{"formula": "CuCoS2 (11-20)", "sg": "R-3m", "case": "slab thickness = 8.3 Å", "xc": "HSE06", "electron affinity χ [eV]": 4.90}
{"formula": "Rb2PdSe2 (100)", "sg": "Immm", "case": "slab thickness = 7.6 Å", "xc": "r²SCAN", "electron affinity χ [eV]": 2.37}
{"formula": "Zr3S2Se4", "sg": "C2/m", "case": "isolated sheet, 1L nanosheet", "xc": "rVV10", "electron affinity χ [eV]": 5.27}
{"formula": "Rb5Cl4I (110)", "sg": "C2/m", "case": "slab thickness = 13.4 Å", "xc": "HSE06", "electron affinity χ [eV]": 1.29}